Calculated properties

Sn3Ge4Si3 (Cm), +1.6% isotropic strain within the (100) plane; GFN1-xTB (tight binding); energy relative to the unstrained cell 4.606 meV/atom; mean in-plane stress, positive in tension 1.756 GPa
ReMoS2Te2 (Imm2), +1% isotropic strain within the (010) plane; PET-MAD-S 1.6 (machine-learned potential); energy relative to the unstrained cell 1.504 meV/atom; mean in-plane stress, positive in tension 1.074 GPa
Sr3HfTi2O9 (P4/mmm), -0.5% biaxial strain in the (100) plane; SevenNet-0 (machine-learned potential); energy relative to the unstrained cell 0.715 meV/atom; mean in-plane stress, positive in tension -1.788 GPa
Sn2MgO5 (Cmcm), +1% strain applied along the [010] axis; MACE-MPA-0+D3(BJ) (machine-learned potential); energy relative to the unstrained cell 0.767 meV/atom; uniaxial stress, positive in tension 1.871 GPa